We ran PBEsol + a Boltzmann size-effect model on γ-TiAl in P4/mmm (averaged over orientations, single crystal with fully diffuse surfaces) (remark: not checked against measurements; its bulk resistivity comes from a calculation that missed its lab check) and found that its ρ(295 K) of a square wire, w = h = 5 nm is 38.3 uOhm cm, its ρ(295 K) of a square wire, w = h = 10 nm is 28.9 uOhm cm, its ρ(295 K) of a square wire, w = h = 20 nm is 24.2 uOhm cm and its ρ(295 K) of a square wire, w = h = 50 nm is 21.5 uOhm cm.
When β-LiAl ((111) top surface, current in that plane and perpendicular to [10-1], single crystal with fully diffuse surfaces) is calculated with r²SCAN + a Boltzmann size-effect model (remark: not checked against measurements; its bulk resistivity comes from a calculation that missed its lab check), the ρ(295 K) of a square wire, w = h = 5 nm is 126 uOhm cm, the ρ(295 K) of a square wire, w = h = 10 nm is 82.9 uOhm cm and the ρ(295 K) of a square wire, w = h = 20 nm is 60.5 uOhm cm.
We ran r²SCAN + a Boltzmann size-effect model on Pt2Mo-type VNi2 ((001) top surface, current in that plane and perpendicular to [100], single crystal with fully diffuse surfaces) (remark: not checked against measurements; its bulk resistivity comes from a calculation that missed its lab check) and found that its ρ(295 K) of a square wire, w = h = 5 nm is 27.8 uOhm cm, its ρ(295 K) of a square wire, w = h = 10 nm is 20.5 uOhm cm and its ρ(295 K) of a square wire, w = h = 20 nm is 16.9 uOhm cm.
When Pd5AgP in #123 ((101) top surface, current along [010], single crystal with fully diffuse surfaces) is calculated with r²SCAN + a Boltzmann size-effect model (remark: not checked against measurements; its bulk resistivity comes from a calculation that missed its lab check), the ρ(295 K) of a square wire, w = h = 5 nm is 33.1 uOhm cm, the ρ(295 K) of a square wire, w = h = 10 nm is 21.0 uOhm cm and the ρ(295 K) of a square wire, w = h = 20 nm is 14.7 uOhm cm.